Calculated properties

Task: estimate the TASK result for IrAsTe [Pca21] (-2.25% uniaxial strain along [010]).
Answer: onset energy of strong light absorption (abs. coeff. 10/μm) 2.225 eV, reflectance at 589 nm 43.30 %, refractive index at 589 nm 4.831, optical constant k at λ = 589 nm 0.285, refractive index at 193 nm 2.019 and optical constant k at λ = 193 nm 2.691

Q: What does MS0 give for orthorhombic calcium zirconate (+1.6% uniaxial strain along [010])?
A: The onset energy of strong light absorption (abs. coeff. 10/μm) is 4.904 eV, the reflectance at 589 nm is 12.59 %, the refractive index at 589 nm is 2.100, the optical constant k at λ = 589 nm is 0.000, the refractive index at 193 nm is 2.487 and the optical constant k at λ = 193 nm is 1.305.
In the lab, unstrained CaZrO3 (orthorhombic perovskite, Pnma) shows a refractive index of 2.06 (at 589 nm, greatest principal value).

Q: What does HSE06 give for Mg2Sn3ZnO6 [Pm]?
A: The onset energy of strong light absorption (abs. coeff. 10/μm) is 2.632 eV, the reflectance at 589 nm is 19.03 %, the refractive index at 589 nm is 2.547, the optical constant k at λ = 589 nm is 0.007, the refractive index at 193 nm is 1.999 and the optical constant k at λ = 193 nm is 1.197.

Task: estimate the SOGGA11 result for Zr2N2Te [Immm] (+1% biaxial strain in the (001) plane).
Answer: onset energy of strong light absorption (abs. coeff. 10/μm) 2.327 eV, reflectance at 589 nm 35.01 %, refractive index at 589 nm 3.890, optical constant k at λ = 589 nm 0.174, refractive index at 193 nm 2.249 and optical constant k at λ = 193 nm 1.620

Task: estimate the TASK result for rhombohedral lanthanum aluminate [R-3c].
Answer: onset energy of strong light absorption (abs. coeff. 10/μm) 5.918 eV, reflectance at 589 nm 10.74 %, refractive index at 589 nm 1.975, optical constant k at λ = 589 nm 0.000, refractive index at 193 nm 2.547 and optical constant k at λ = 193 nm 0.416
Measurements on LaAlO3 (R-3c) find a refractive index of 2 (single crystal, at 611 nm).

Q: What does evGW@r2SCAN give for hafnium oxide (HfO2) [Pa-3]?
A: The onset energy of strong light absorption (abs. coeff. 10/μm) is 7.080 eV, the reflectance at 589 nm is 12.07 %, the refractive index at 589 nm is 2.065, the optical constant k at λ = 589 nm is 0.000, the refractive index at 193 nm is 2.606 and the optical constant k at λ = 193 nm is 0.000.
When HfO2 (phase not stated) is measured, the refractive index is 1.95 (infrared).

Q: What does DD-r2SCANH give for reidite (zirconium silicate) [I41/a] (at 8 GPa)?
A: The onset energy of strong light absorption (abs. coeff. 10/μm) is 7.197 eV, the reflectance at 589 nm is 9.809 %, the refractive index at 589 nm is 1.912, the optical constant k at λ = 589 nm is 0.000, the refractive index at 193 nm is 2.192 and the optical constant k at λ = 193 nm is 0.000.
When ZrSiO4 (phase not stated) at ambient pressure is measured, the refractive index is 1.94.

Q: What does HSE06 give for Li6PO5I [F-43m]?
A: The onset energy of strong light absorption (abs. coeff. 10/μm) is 7.593 eV, the reflectance at 589 nm is 6.923 %, the refractive index at 589 nm is 1.714, the optical constant k at λ = 589 nm is 0.000, the refractive index at 193 nm is 2.047 and the optical constant k at λ = 193 nm is 0.000.

Q: What does EV93 give for CuHg2AlTe4 [Pmn21] (-3% uniaxial strain along [100])?
A: The onset energy of strong light absorption (abs. coeff. 10/μm) is 1.744 eV, the reflectance at 589 nm is 38.42 %, the refractive index at 589 nm is 3.824, the optical constant k at λ = 589 nm is 1.253, the refractive index at 193 nm is 1.484 and the optical constant k at λ = 193 nm is 2.113.

Task: estimate the r²SCAN result for BaCaCd4As4 [Cmmm].
Answer: onset energy of strong light absorption (abs. coeff. 10/μm) 1.540 eV, reflectance at 589 nm 43.62 %, refractive index at 589 nm 4.296, optical constant k at λ = 589 nm 1.559, refractive index at 193 nm 0.963 and optical constant k at λ = 193 nm 2.076

Q: What does HSE06 give for Ga3Al5PAs7 [Pm] (on the lattice of In3Al5PAs7)?
A: The onset energy of strong light absorption (abs. coeff. 10/μm) is 2.665 eV, the reflectance at 589 nm is 30.66 %, the refractive index at 589 nm is 3.474, the optical constant k at λ = 589 nm is 0.148, the refractive index at 193 nm is 1.587 and the optical constant k at λ = 193 nm is 2.820.

Q: What does PBEsol give for Sn3P4 [P-43m] (-0.8% biaxial strain in the (111) plane)?
A: The onset energy of strong light absorption (abs. coeff. 10/μm) is 1.428 eV, the reflectance at 589 nm is 50.23 %, the refractive index at 589 nm is 4.959, the optical constant k at λ = 589 nm is 2.084, the refractive index at 193 nm is 0.962 and the optical constant k at λ = 193 nm is 2.502.

Q: What does LDA give for 2H-tungsten ditelluride [P63/mmc] (at 1 GPa)?
A: The onset energy of strong light absorption (abs. coeff. 10/μm) is 1.384 eV, the reflectance at 589 nm is 47.38 %, the refractive index at 589 nm is 4.838, the optical constant k at λ = 589 nm is 1.641, the refractive index at 193 nm is 1.601 and the optical constant k at λ = 193 nm is 2.076.

Q: What does PBEsol give for copper gallium oxide (CuGaO2) [Pna21] (-2.4% uniaxial strain along [001])?
A: The onset energy of strong light absorption (abs. coeff. 10/μm) is 1.949 eV, the reflectance at 589 nm is 19.68 %, the refractive index at 589 nm is 2.433, the optical constant k at λ = 589 nm is 0.576, the refractive index at 193 nm is 1.862 and the optical constant k at λ = 193 nm is 0.820.

Task: estimate the mTASK result for Ba3PbO4 [Amm2].
Answer: onset energy of strong light absorption (abs. coeff. 10/μm) 4.131 eV, reflectance at 589 nm 11.36 %, refractive index at 589 nm 2.017, optical constant k at λ = 589 nm 0.000, refractive index at 193 nm 1.952 and optical constant k at λ = 193 nm 0.684

Task: estimate the HSE06 result for Ba4Ga6O12S [I-43m].
Answer: onset energy of strong light absorption (abs. coeff. 10/μm) 5.086 eV, reflectance at 589 nm 7.444 %, refractive index at 589 nm 1.750, optical constant k at λ = 589 nm 0.000, refractive index at 193 nm 1.787 and optical constant k at λ = 193 nm 0.458

Task: estimate the MGGAC result for K2TlPO4 [Imm2].
Answer: onset energy of strong light absorption (abs. coeff. 10/μm) 4.745 eV, reflectance at 589 nm 7.566 %, refractive index at 589 nm 1.759, optical constant k at λ = 589 nm 0.000, refractive index at 193 nm 1.784 and optical constant k at λ = 193 nm 0.829

Q: What does TASK give for calcium titanate (CaTiO3) [P4/mbm]?
A: The onset energy of strong light absorption (abs. coeff. 10/μm) is 3.555 eV, the reflectance at 589 nm is 15.81 %, the refractive index at 589 nm is 2.320, the optical constant k at λ = 589 nm is 0.000, the refractive index at 193 nm is 1.856 and the optical constant k at λ = 193 nm is 1.091.
In experiments on CaTiO3 (perovskite, Pnma), the refractive index is 2.34 (natural mineral).

Q: What does PBEsol give for Mg4ZnCdO6 [C2]?
A: The onset energy of strong light absorption (abs. coeff. 10/μm) is 3.671 eV, the reflectance at 589 nm is 12.47 %, the refractive index at 589 nm is 2.092, the optical constant k at λ = 589 nm is 0.000, the refractive index at 193 nm is 2.199 and the optical constant k at λ = 193 nm is 0.748.

Task: estimate the HSE06 result for Ge2Bi2S5 [P-3m1] (+2.4% biaxial strain in the (0001) plane).
Answer: onset energy of strong light absorption (abs. coeff. 10/μm) 1.750 eV, reflectance at 589 nm 49.20 %, refractive index at 589 nm 5.455, optical constant k at λ = 589 nm 1.137, refractive index at 193 nm 0.784 and optical constant k at λ = 193 nm 1.886

Task: estimate the TASK result for CsTaAs2O8 [C2/m].
Answer: onset energy of strong light absorption (abs. coeff. 10/μm) 5.206 eV, reflectance at 589 nm 6.752 %, refractive index at 589 nm 1.702, optical constant k at λ = 589 nm 0.000, refractive index at 193 nm 1.886 and optical constant k at λ = 193 nm 0.567

Task: estimate the PBEsol result for LiLa2RuO6 [P21/c] (-1.2% biaxial strain in the (001) plane).
Answer: onset energy of strong light absorption (abs. coeff. 10/μm) 1.887 eV, reflectance at 589 nm 32.68 %, refractive index at 589 nm 3.263, optical constant k at λ = 589 nm 1.103, refractive index at 193 nm 2.306 and optical constant k at λ = 193 nm 1.356

Q: What does HSE06+D3(BJ) give for AuCl3 [P21/c]?
A: The onset energy of strong light absorption (abs. coeff. 10/μm) is 2.818 eV, the reflectance at 589 nm is 16.81 %, the refractive index at 589 nm is 2.390, the optical constant k at λ = 589 nm is 0.000, the refractive index at 193 nm is 0.910 and the optical constant k at λ = 193 nm is 0.229.

Task: estimate the TASK result for K6OSe2 [P-3m1] (+4.5% shear strain between [1-100] and [0001]).
Answer: onset energy of strong light absorption (abs. coeff. 10/μm) 5.460 eV, reflectance at 589 nm 6.350 %, refractive index at 589 nm 1.674, optical constant k at λ = 589 nm 0.000, refractive index at 193 nm 2.340 and optical constant k at λ = 193 nm 0.349